| crystal | system | theory | remark | thermochemical threshold E_th(0 K) [eV] |
|---|---|---|---|---|
| gas-phase ion-pair formation e⁻ + AlMe3(OH2) → AlMe2(OH2)⁺ + CH3⁻ + e⁻ | - | ωB97M-V//ωB97X-D3(BJ) | not checked against measurements | 8.53 |
| gas-phase dissociative ionization e⁻ + ZnCl(OEt) → ZnCl⁺ + OEt + 2 e⁻ | - | B2GP-PLYP-D3(BJ)//ωB97X-D3(BJ) | not checked against measurements; a structure keeps a stray imaginary mode | 12.44 |
| gas-phase dissociative electron attachment e⁻ + NiCl2(NCMe) → NiCl2⁻ + MeCN | NCMe: acetonitrile | ωB97M-V//ωB97X-D3(BJ) | not checked against measurements | -2.05 |
| gas-phase electron-impact dissociative ionization e + CrOBr2 → CrOBr⁺ + Br + 2e | - | PBE0-D3(BJ)//ωB97X-D3(BJ) | not checked against measurements; a ground state's spin is unsure | 12.13 |
| fragmentation of gaseous Ni(PF3)2 into Ni(PF3) and PF3⁻ upon electron capture | - | r2SCAN-D4//ωB97X-D3(BJ) | not checked against measurements | 2.11 |
| gas-phase dissociative electron attachment e⁻ + NHSiMe3 → SiMe3⁻ + NH | parent molecule: trimethylsilylaminyl radical | B2GP-PLYP-D3(BJ)//ωB97X-D3(BJ) | not checked against measurements | 3.09 |
| gas-phase electron-impact dissociative ionization e + WCl4Br → WCl3Br⁺ + Cl + 2e | - | PBE0-D3(BJ)//ωB97X-D3(BJ) | not checked against measurements | 10.77 |
| fragmentation of gaseous CuCl(OH) into CuCl and OH⁻ upon electron capture | - | PBE0-D3(BJ)//ωB97X-D3(BJ) | not checked against measurements; the double hybrid and the other functionals disagree | 1.01 |
| dissociation of an isolated SiOF2 molecule into SiOF and F⁻ upon capture of a free electron | - | CCSD(T)//ωB97X-D3(BJ) | not checked against measurements | 2.89 |
| free-electron attachment to gas-phase Se(OH) producing the atomic selenium anion and neutral OH | - | r2SCAN-D4//ωB97X-D3(BJ) | not checked against measurements | 0.80 |
| the gas-phase dissociative electron attachment e⁻ + SnMe3(dmae) → SnMe2(dmae)⁻ (rearranged) + CH3 | dmae: 2-dimethylaminoethoxo | r2SCAN-D4//ωB97X-D3(BJ) | not checked against measurements | 0.78 |
| dissociation of an isolated SiF2I molecule into SiF2 and I⁻ upon capture of a free electron | - | B2GP-PLYP-D3(BJ)//ωB97X-D3(BJ) | not checked against measurements | -1.72 |
| reaction SOCl(g) + e⁻ → SCl⁻(g) + O(g) | - | B2GP-PLYP-D3(BJ)//ωB97X-D3(BJ) | not checked against measurements | 2.29 |
| the gas-phase dissociative ionization e⁻ + 4-ClC6H4NH2 → C6H5ClN⁺ (SMILES [NH]c1ccc(Cl)cc1) + H + 2 e⁻ | parent molecule: 4-chloroaniline | CCSD(T)//ωB97X-D3(BJ) | - | 11.71 |
| gas-phase dissociative electron attachment e⁻ + ZnH(SMe) → ZnH⁻ + SMe | - | ωB97M-V//ωB97X-D3(BJ) | not checked against measurements | 2.53 |
| the gas-phase dissociative ionization e⁻ + HfMeCl2 → HfCl2 + CH3⁺ + 2 e⁻ | - | ωB97M-V//ωB97X-D3(BJ) | not checked against measurements | 12.77 |
| fragmentation of gaseous MoO(NH2) into MoO and NH2⁻ upon electron capture | - | PBE0-D3(BJ)//ωB97X-D3(BJ) | not checked against measurements | 3.37 |
| gas-phase dissociative ionization e⁻ + HfPh(OMe)3 → HfPh(OMe)2 + OCH3⁺ (rearranged) + 2 e⁻ | - | B2GP-PLYP-D3(BJ)//ωB97X-D3(BJ) | not checked against measurements | 12.61 |
| gas-phase dissociative ionization e⁻ + Ir(hfac)(CO)2 → Ir(hfac)(CO)⁺ + CO + 2 e⁻ | hfac: hexafluoroacetylacetonato | B2GP-PLYP-D3(BJ)//ωB97X-D3(BJ) | not checked against measurements | 11.73 |
| the gas-phase ion-pair formation e⁻ + SnF2(NH2) → SnF(NH2)⁺ + F⁻ + e⁻ | - | CCSD(T)//ωB97X-D3(BJ) | not checked against measurements | 8.68 |
| gas-phase dissociative electron attachment e⁻ + RuCp(CO) → Ru(CO)⁻ + Cp | - | CCSD(T)//ωB97X-D3(BJ) | not checked against measurements; some of this molecule's thresholds have a large triples correction; spin-contaminated | 2.50 |
| gas-phase dissociative ionization e⁻ + Al(O)Me → AlO + CH3⁺ + 2 e⁻ | - | CCSD(T)//ωB97X-D3(BJ) | not checked against measurements | 12.93 |
| the gas-phase dissociative electron attachment e⁻ + MoH2F3 → MoH2F2 + F⁻ | - | r2SCAN-D4//ωB97X-D3(BJ) | not checked against measurements; a ground state's spin is unsure | 1.21 |
| gas-phase dissociative ionization e⁻ + GeH3(OSiMe3) → GeH3 + OSiMe3⁺ (rearranged) + 2 e⁻ | - | B2GP-PLYP-D3(BJ)//ωB97X-D3(BJ) | not checked against measurements | 10.44 |
| gas-phase DI process e⁻ + IrH(CO)2 → 2e⁻ + IrH(CO)⁺ + CO | - | ωB97M-V//ωB97X-D3(BJ) | not checked against measurements | 10.07 |
| gas-phase ion-pair formation e⁻ + InMeF2 → InF2⁻ + CH3⁺ + e⁻ | - | B2GP-PLYP-D3(BJ)//ωB97X-D3(BJ) | not checked against measurements | 9.24 |
| EI fragmentation Pb(OH)3 + e⁻ → [OH]⁺ + Pb(OH)2 + 2e⁻ (gas phase) | - | PBE0-D3(BJ)//ωB97X-D3(BJ) | not checked against measurements | 13.90 |
| gas-phase dissociative ionization e⁻ + RuMeF2 → RuF2⁺ + CH3 + 2 e⁻ | - | r2SCAN-D4//ωB97X-D3(BJ) | not checked against measurements | 12.27 |
| the gas-phase dissociative electron attachment e⁻ + SnCl3(acac) → SnCl3 + acac⁻ | acac: acetylacetonato | B2GP-PLYP-D3(BJ)//ωB97X-D3(BJ) | not checked against measurements | 0.41 |
| gas-phase dissociative electron attachment e⁻ + InMe2(SH) → InMe(SH)⁻ + CH3 | - | CCSD(T)//ωB97X-D3(BJ) | not checked against measurements | 0.71 |
| appearance of F⁺ from gaseous LaF3 under electron impact (co-products: LaF2 + 2 e⁻) | - | CCSD(T)//ωB97X-D3(BJ) | not checked against measurements | 23.99 |
| appearance of O⁺ from gaseous SiO2 under electron impact (co-products: SiO + 2 e⁻) | - | r2SCAN-D4//ωB97X-D3(BJ) | not checked against measurements | 18.27 |